Mo_6 on clean Si(100)-p(2×2) with buckled dimers, most favorable stacked or standing-up configuration / r²SCAN+rVV10 (remark: may include a change of the surface itself; an atom lies within the surface) / shortest Mo-Mo distance within the cluster 2.30 Å / shortest distance to a surface Si atom 2.39 Å / net Bader charge on the cluster 1.43 e / net Hirshfeld spin moment on the cluster 1.5 μB / adhesion energy against the free cluster frozen in this shape (positive if bound) 16.87 eV
second transition state in the aqueous cleavage of the Si-O bond of Si(OH)3-OSiH3 (a cluster model of SiO2) by acetic acid, 3 further explicit waters, etchant at 1 mol/L, associative path; at this point: Si-O breaks and H transfer / B3LYP-D4/C-PCM / Si-O distance (bond to the leaving group) 2.290 Å / magnitude of the imaginary frequency 136 cm-1